First-principles data

BaPaO3 (Pm-3m) was studied in MACE-MPA-0 (machine-learned potential), where its arithmetic mean of the Voigt and Reuss shear moduli equals 51.60 GPa, its Young's modulus E in the Hill approximation equals 132.8 GPa, its elastic stiffness coefficient c$_{11}$ equals 193.3 GPa, its elastic stiffness coefficient c$_{12}$ equals 58.76 GPa, its elastic stiffness coefficient c$_{44}$ equals 43.17 GPa and its Poisson's ratio ν$_{H}$ in the Hill approximation equals 0.286.
Ba$_{3}$Sc$_{2}$O$_{6}$ (I4/mmm) was studied in PBEsol, where its calculated electronic band gap equals 2.08 eV.
Within rSCAN, a sheet of MoSeTe (uniaxial strain ε$_{yy}$ = -0.75%, y in-plane and ⊥ shortest lattice vector) (remark: doubtful) is found to have an electron affinity (EA) of 4.43 eV.
KInH$_{2}$O$_{2}$ (Amm2) was studied in PBE, where its volumetric mass density equals 3.224 g/cm3, its average nearest-neighbor distance equals 1.441 Å, its lattice parameter a equals 3.994 Å, its unit-cell parameter b equals 4.043 Å, its lattice parameter c equals 11.99 Å and its average distance from the In site to its first coordination shell equals 2.272 Å.
Within PBE+D3(BJ), Zr$_{3}$Se$_{2}$S$_{4}$ (P$\bar{1}$) (biaxial ε$_{∥}$ = +1%, (001) plane) is found to have a harmonic mean of the directional hole effective masses of 0.529 m_0, an energy relative to the unstrained structure of 1.736 meV/atom and a half-trace of the in-plane stress tensor (compression negative) of 1.437 GPa.
Cd$_{3}$S$_{2}$Se (Imm2) was studied in PBEsol, where its heat of formation equals -0.62 eV atom⁻¹.
Within LDA, GaBN2 (R3m) (at 20 GPa) is found to have a calculated direct gap E$_{g}$,dir of 3.758 eV.
Within PBEsol, ZrRuSi (P$\bar{6}$2m) (under +6.75% shear between [1$\bar{1}$00] and [11$\bar{2}$0]) is found to have an average nearest-neighbor distance of 2.542 Å, a d$_{min}$(Zr–first shell) of 2.687 Å and a longest Zr–X distance (X = first-shell neighbor) of 3.104 Å.
antifluorite Na$_{2}$Se (ε = +2% along [001], all other strain components zero) was studied in PBE (remark: without LO-TO splitting), where its highest phonon wavenumber at q = 0 (without LO–TO splitting) equals 176 cm-1.
Within PW91, HfSnS$_{2}$Se$_{2}$ (C2) is found to have a harmonic mean of the directional hole effective masses of 0.823 m_0.
Pt$_{2}$Si (I4/mmm) (+1.5% strain applied along the [001] axis) was studied in PBE, where its frequency of the lowest Γ-point optical mode (negative values denote imaginary frequencies) equals 120.3 cm-1.
SrB6 (Pm-3m) was studied in vdW-DF-C09, where its atomic volume equals 10.7 Å^3/atom.
Within PBE+D3(BJ), trigonal Te (at p = 4.5 GPa) is found to have a lattice parameter a of 4.113 Å, a lattice parameter c of 5.960 Å, a volumetric mass density of 7.278 g/cm3, an average nearest-neighbor distance of 2.919 Å, a d$_{min}$(Te–first shell) of 2.919 Å and a longest Te–X distance (X = first-shell neighbor) of 2.919 Å. As measured, Te (A8, P3121) at ambient pressure has a = 4.45, c = 5.88 Å. As measured, Te (hexagonal-rhombohedral, P3121) at ambient pressure has a density of 6.24 g/cm³ (293 K).
ordered GaP$_{0.5}$Sb$_{0.5}$ (R3m) (at the lattice parameters of In$_{2}$PSb) was studied in PBEsol, where its average nearest-neighbor distance equals 2.586 Å and its average of the 4 shortest interatomic distances from the Ga site equals 2.687 Å.
TaMoS$_{2}$Se$_{2}$ (P3m1) (biaxial ε$_{∥}$ = -1.5%, (0001) plane) was studied in LDA, where its electronic density of states near the Fermi level (within about 0.2 eV) equals 0.432 states/eV per atom.
tetragonal perovskite BaTiO$_{3}$ (biaxial ε$_{∥}$ = -0.75%, (100) plane) was studied in PBEsol, where its frequency of the lowest Γ-point optical mode (negative values denote imaginary frequencies) equals -150.4 cm-1, its ε$_{∞}$ (isotropic average) equals 6.372 and its orientationally averaged refractive index in the long-wavelength limit equals 2.524. When unstrained BaTiO3 (P4mm) is measured, the electronic permittivity is 5.4 and the refractive index is 2.4 (average).